{"compound": "Co3N", "space_group": "P6_322, no. 182", "system": "As_N defect, 25% As", "method": "rMS-RPBEl", "electronic density of states near the Fermi level (within about 0.4 eV) [states/eV per atom]": 0.884, "DOS spin polarization near EF [%]": -44.65, "total spin magnetic moment of the cell [Bohr magnetons]": 13.53, "maximum spin magnetic moment on a single atom [Bohr magnetons]": 1.696}
{"compound": "Fe4TaSc", "space_group": "F-43m, no. 216", "system": "Nb_Ta defect, 1 in 4", "method": "GGA-PBEsol", "electronic density of states near the Fermi level (within about 0.4 eV) [states/eV per atom]": 0.995, "DOS spin polarization near EF [%]": -9.77, "total spin magnetic moment of the cell [Bohr magnetons]": 22.87, "maximum spin magnetic moment on a single atom [Bohr magnetons]": 1.689}
{"compound": "Mo3NbS2Se6", "space_group": "P3m1, no. 156", "method": "vdW-DF-cx", "electronic density of states near the Fermi level (within about 0.4 eV) [states/eV per atom]": 0.231}
{"compound": "infinite-layer CuSrO2", "space_group": "P4/mmm, no. 123", "system": "Er_Sr defect, 1 in 8", "method": "v2-sregTM", "electronic density of states near the Fermi level (within about 0.4 eV) [states/eV per atom]": 0.161, "DOS spin polarization near EF [%]": -1.71, "total spin magnetic moment of the cell [Bohr magnetons]": 3.035, "maximum spin magnetic moment on a single atom [Bohr magnetons]": 2.916}
{"compound": "GaIn9Mg2", "space_group": "P4/mmm, no. 123", "system": "Mg_i (q = 0) defect, 24-atom cell", "method": "GGA-PBEsol", "electronic density of states near the Fermi level (within about 0.4 eV) [states/eV per atom]": 0.386}
{"compound": "skutterudite RhP3", "method": "r²SCAN", "electronic density of states near the Fermi level (within about 0.4 eV) [states/eV per atom]": 0.122}
{"compound": "Mn4Sc4SiGe3", "space_group": "Pm, no. 6", "method": "GGA-PBEsol", "remark": "not the ground state", "electronic density of states near the Fermi level (within about 0.4 eV) [states/eV per atom]": 0.885, "DOS spin polarization near EF [%]": -22.88, "maximum spin magnetic moment on a single atom [Bohr magnetons]": 2.199, "ScMnSi–ScMnGe mixing energy (Pnma endmembers as reference) [meV per atom]": 1.426}
{"compound": "Al8FeMn7", "space_group": "I4/mmm, no. 139", "system": "close pair", "method": "SOGGA11", "electronic density of states near the Fermi level (within about 0.4 eV) [states/eV per atom]": 0.932, "DOS spin polarization near EF [%]": -63.69, "total spin magnetic moment of the cell [Bohr magnetons]": 26.29, "maximum spin magnetic moment on a single atom [Bohr magnetons]": 2.042}
{"compound": "Ga4AgAu3Ba2", "space_group": "C222, no. 21", "system": "Cs_Ba defect, 1 in 6", "method": "GGA-PBEsol", "electronic density of states near the Fermi level (within about 0.4 eV) [states/eV per atom]": 0.531}
{"compound": "Al5Ru6W", "space_group": "Cmmm, no. 65", "system": "V_Al (q = 0) defect (site 3 of 3), 36-atom cell", "method": "GGA-PBEsol", "electronic density of states near the Fermi level (within about 0.4 eV) [states/eV per atom]": 0.661}
{"compound": "Cs4O5At", "space_group": "I4, no. 79", "system": "N_O defect (site 2 of 2), 1 in 15", "method": "DFT-LDA", "electronic density of states near the Fermi level (within about 0.4 eV) [states/eV per atom]": 0.280}
{"compound": "Pt4SSe4Te3", "space_group": "Pm, no. 6", "system": "Pt_Se (q = 0) defect (site 1 of 4), 24-atom cell", "method": "HSE", "electronic density of states near the Fermi level (within about 0.4 eV) [states/eV per atom]": 0.190}
{"compound": "In16Au2Ag5Ni", "space_group": "I222, no. 23", "method": "r²SCAN", "electronic density of states near the Fermi level (within about 0.4 eV) [states/eV per atom]": 0.366, "Ag3AuIn8–Ni3AuIn8 mixing energy (Ibam endmembers as reference) [meV per atom]": 7.012}
{"compound": "Bi4Ag3YBa2", "space_group": "P-4m2, no. 115", "system": "V_Bi (q = 0) defect (site 1 of 3), 30-atom cell", "method": "rev-vdW-DF2", "electronic density of states near the Fermi level (within about 0.4 eV) [states/eV per atom]": 0.446}
{"compound": "L12 Fe3Ge", "system": "Mn_Ge defect, 1 in 8", "method": "SOGGA", "remark": "doubtful: the run may have ended in a false, metastable or unconverged electronic or spin state", "electronic density of states near the Fermi level (within about 0.4 eV) [states/eV per atom]": 0.910, "DOS spin polarization near EF [%]": -38.72, "total spin magnetic moment of the cell [Bohr magnetons]": 57.01, "maximum spin magnetic moment on a single atom [Bohr magnetons]": 3.024}
{"compound": "TiCr2", "space_group": "Fd-3m", "system": "Cd substituting for Cr, 1 in 16", "method": "GGA-PBEsol", "electronic density of states near the Fermi level (within about 0.4 eV) [states/eV per atom]": 0.867}
{"compound": "Ga3PtSr", "space_group": "I4mm, no. 107", "system": "Zn_Pt defect, 1 in 5", "method": "SG4", "electronic density of states near the Fermi level (within about 0.4 eV) [states/eV per atom]": 0.412}
{"compound": "Ru5Mo2", "space_group": "R-3m, no. 166", "system": "Au_Ru defect (site 3 of 3), 20% Au", "method": "LAK", "electronic density of states near the Fermi level (within about 0.4 eV) [states/eV per atom]": 0.894}
{"compound": "SrPdAg4", "space_group": "P-6m2", "system": "Pt substituting for Pd, 1 in 6", "method": "GGA-PBEsol", "electronic density of states near the Fermi level (within about 0.4 eV) [states/eV per atom]": 0.290}
{"compound": "Al6GaInCo8", "space_group": "Fmmm, no. 69", "method": "r²SCAN", "electronic density of states near the Fermi level (within about 0.4 eV) [states/eV per atom]": 0.511, "Co4GaAl3–Co4InAl3 mixing energy (Pmmm endmembers as reference) [meV per atom]": 9.510}
{"compound": "Pb3PdSr", "space_group": "Fmm2, no. 42", "method": "DFT-LDA", "electronic density of states near the Fermi level (within about 0.4 eV) [states/eV per atom]": 0.396}
{"compound": "Y6PAs5", "space_group": "C2/m", "method": "HSE12s", "electronic density of states near the Fermi level (within about 0.4 eV) [states/eV per atom]": 0.062}
{"compound": "GaAgSr2", "space_group": "P4/mmm, no. 123", "method": "GGA-PBEsol", "electronic density of states near the Fermi level (within about 0.4 eV) [states/eV per atom]": 0.678}
{"compound": "SnAu5", "space_group": "R32, no. 155", "system": "Y_Sn defect, 1 in 4", "method": "r²SCAN", "electronic density of states near the Fermi level (within about 0.4 eV) [states/eV per atom]": 0.296}